DFT results

Formula & Symmetry & Case & Method & Remark & ΔE$_f$ [eV] \\
\hline
2H-TaS2 & P63/mmc & neutral Ta vacancy, 24-atom cell, Ta-rich & PBE+D3(BJ) & - & 5.70 \\
YSc2N3 & P2/m & neutral N vacancy (site 2 of 4), 24-atom cell, from the pure elements & PET-MAD-S 1.6 (machine-learned potential) & - & 4.15 \\
tetragonal YTiSi & #129 & neutral H in an interstitial position, 24-atom supercell, referenced to the pure elements & r2SCAN & doubtful: it includes the strain energy of another functional's geometry & -0.81 \\
rhombohedral CoNiSi$_4$ & #166 & neutral antisite Co on the Ni sublattice, 24-atom supercell, referenced to the pure elements & LDA & - & -0.31 \\
monoclinic ordered AlP$_{0.6}$As$_{0.4}$ & #8 & neutral As-site vacancy (site 2 of 2), 30-atom supercell, referenced to the pure elements & SevenNet-0 (machine-learned potential) & - & 3.15 \\
B2 RuAl & - & neutral Al-site vacancy, in the ruthenium-rich limit, using a cell of 32 atoms & SevenNet-l3i5 (machine-learned potential) & - & 3.22 \\
ZrNCl & - & neutral N-site vacancy in a sheet, 24-atom supercell, referenced to the pure elements & AM05 & doubtful: it includes the strain energy of another functional's geometry & 3.48 \\
tetragonal LaAlSi & #109 & neutral antisite La on the Al sublattice, 30-atom supercell, referenced to the pure elements & PET-OMAD-S (machine-learned potential) & - & 1.01 \\
trigonal WN & #156 & neutral H in an interstitial position, in the nitrogen-rich limit, using a cell of 36 atoms & r2SCAN+D3(BJ) & - & -0.20 \\
tetragonal Li$_2$Fe$_2$CS & #99 & neutral Fe-site vacancy, 24-atom supercell, referenced to the pure elements & r2SCAN+rVV10 & doubtful: it includes the strain energy of another functional's geometry & -0.23 \\
orthorhombic ordered Ge$_{0.5}$Si$_{2.5}$C & #25 & neutral Si-site vacancy (site 5 of 5), 32-atom supercell, referenced to the pure elements & PBE & - & 2.79 \\
trigonal Ga$_2$AlAs$_3$ & #156 & neutral antisite Al on the Ga sublattice (site 2 of 2), 24-atom supercell, referenced to the pure elements & PBEsol+D3(BJ) & doubtful: it includes the strain energy of another functional's geometry & -0.19 \\
hexagonal TaWC$_2$ & #187 & neutral W-site vacancy, 32-atom supercell, referenced to the pure elements & PBEsol & - & 2.77 \\
hexagonal GaP & - & neutral P-site vacancy, in the gallium-rich limit, using a cell of 36 atoms & PBE & doubtful: it includes the strain energy of another functional's geometry & 2.19 \\
trigonal ordered In$_{0.5}$Ga$_{0.25}$Al$_{0.25}$Sb & #156 & neutral In-site vacancy (site 2 of 2), 32-atom supercell, referenced to the pure elements & PBE+D4 & doubtful: the cell isn't fully relaxed & 1.74 \\
Zn3S2Se & P21 & neutral Se-on-S antisite (site 2 of 2), 24-atom cell, from the pure elements & PBEsol & - & 0.33 \\
2H-NbSe$_2$ & #194 & neutral Se self-interstitial, in the niobium-rich limit, using a cell of 24 atoms & PBE & doubtful: it includes the strain energy of another functional's geometry & 3.19 \\
monoclinic ordered In$_{0.2}$Ga$_{0.8}$Sb & #8 & neutral Ga-site vacancy (site 4 of 4), 30-atom supercell, referenced to the pure elements & r2SCAN & doubtful: it includes the strain energy of another functional's geometry & 1.77 \\
rhombohedral Ge$_3$C & #160 & neutral antisite Ge on the C sublattice, in the germanium-rich limit, using a cell of 28 atoms & PBEsol & doubtful: it includes the strain energy of another functional's geometry & -0.17 \\
trigonal ZnGeNAs & #156 & neutral antisite As on the Ge sublattice, 36-atom supercell, referenced to the pure elements & SevenNet-0 (machine-learned potential) & - & 0.38 \\
hexagonal ordered GaSe$_{0.5}$S$_{0.5}$ & #187 & neutral antisite Se on the S sublattice, 72-atom supercell, referenced to the pure elements & PBE+D3(BJ) & - & 0.30 \\
trigonal YScN$_2$ & #156 & neutral N-site vacancy (site 1 of 6), 36-atom supercell, referenced to the pure elements & PET-OMat-S (machine-learned potential) & - & 3.12 \\
trigonal ordered Mg$_{0.25}$Cd$_{0.25}$Zn$_{0.5}$O & #156 & neutral Mg self-interstitial, 32-atom supercell, referenced to the pure elements & MACE-MPA-0 (machine-learned potential) & - & -0.53 \\
GaSe & - & neutral Ga-site vacancy in a sheet, in the selenium-rich limit, using a cell of 36 atoms & PBE & - & 1.67 \\